DFT results

CuAuSn (R-3m) (on the lattice of CuInSn) was studied in GGA-PBEsol, where its density of states N(E) averaged over approximately EF ± 0.2 eV equals 0.390 states/eV per atom.